Calculated properties

RuO4 adsorbed on Ru(0001) precovered with 5.9 CO per nm², 1.02 nm² cell by r²SCAN+rVV10//rev-vdW-DF2 (remark: the same calculation in rev-vdW-DF2 missed its lab check on clean surfaces; an adsorbed state may be short-lived; it may split as it lands; a ligand has nearly left the adsorbed molecule) -> weakening of adsorption relative to the clean surface (positive if weaker) 0.65 eV
CH3CH2O adsorbed on Mo(110) precovered with 1.1 PhMe per nm², in-plane cell area 1.75 nm² by optB88-vdW//rev-vdW-DF2 (remark: the same calculation in rev-vdW-DF2 missed its lab check on clean surfaces; the clean surface's cell may differ in width) -> weakening of adsorption relative to the clean surface (positive if weaker) 0.06 eV